Computed values

Crystal, Symmetry, System, Method, Remark, Result
AlGaP2, "P4/mmm, No. 123", -, DFT (PBEsol), -, unit cell dimension a 3.584 angstrom; lattice parameter c 5.061 angstrom
CdI2-type magnesium iodide, -, "sheet, 3-layer", DFT-LDA, -, conduction band minimum below the vacuum level 2.95 eV
zinc germanium nitride (ZnGeN2), "R3m, No. 160", "(11-20) surface plane, t_film = 9.5 Å", DFT (PBEsol), -, conduction band minimum below the vacuum level 5.10 eV
SnSi5, "Cm, No. 8", -, DFT (PBE), doubtful, mean electronic dielectric constant ε_∞ 14.52; n_∞ (orientational average) 3.811